{"formula": "ordered Ge1.5Sn0.5SiN4", "sg": "P1, no. 1", "xc": "PBE+D3(BJ)", "remark": "doubtful: it includes the strain energy of another functional's geometry", "energy of mixing from Ge3Si3N8 and Ge3Sn3N8 in the C2 structure [meV/atom]": 52.23}